{"compound": "baddeleyite-type HfO2", "system": "Ca_Hf-N_O associate", "method": "HSE06", "remark": "the host may rearrange around Ca_Hf–N_O(+4); Ca_Hf–N_O(+4) may not be converged", "magnetic moment (q = +4) [μB]": 1}